DFT results

Formula & Symmetry & Theory & Density ρ [g/cm³] & Average nearest-neighbor distance [Å] & a-axis length [Å] & Unit cell dimension b [Å] & Unit cell dimension c [Å] & Average of the 12 shortest interatomic distances from the Pt site [Å] \\
\hline
MnFePt & Fmm2 & GGA-PBE & 12.98 & 2.559 & 3.791 & 3.830 & 10.78 & 2.680 \\